DFT results

We ran HSE06 ΔSCF on r2SCAN+rVV10 geometries on an O atom (bonded to C, and to Hf of the surface; accepting an H bond from O) of intact adsorbed hexafluoroacetylacetone (enol) on amorphous HfO2 with 6.7 F per nm² (coverage 0.84 per nm²) (remark: its lab check passed, but had no case like this; one small patch, and a learned potential made the glass; the surface is metastable, as it has a lower form; a bond of the surface opens) and found that its O 1s BE (vs. E_vac of the adsorbate-free surface, one-point calibration to experiment) is 537.22 eV and its O 1s CLS relative to the substrate component is 1.59 eV.